Computed values

r2SCAN+rVV10 predicts that a surface O atom (bonded to 3 Al, and to Si of the adsorbate; 0.1 Å below the adsorbate-free surface's top heavy atom; one of 3 alike) beside reacted SiF2 (split into Si (on O) and 2 × F (on Al)) on clean α-Al₂O₃(0001) (coverage 0.73 per nm²) (remark: other products may be lower) has a shortest bond length O-Al of 1.88 Å, a longest bond length O-Al of 2.11 Å and a bond length O-Si (to the adsorbate) of 1.81 Å. vdW-DF2 gives hexafluoroacetylacetone (enol) adsorbed on TiN(111), with a full layer of NH in the places of the next N (coverage 1.08 per nm², intact) (remark: not checked against measurements; an idealized termination; a bond of the surface opens) an adsorption energy (negative if bound) of -1.23 eV.